Computed values

Ba3GeO4 [No. 123]
functional: PBEsol
m_h* (harmonic average over directions): 0.376 m_e
median optical excitation energy: 5.038 eV

C7H9NO2S [No. 1], under an applied pressure of 2 GPa
functional: LDA
remark: doubtful
m_h* (harmonic average over directions): 2.702 m_e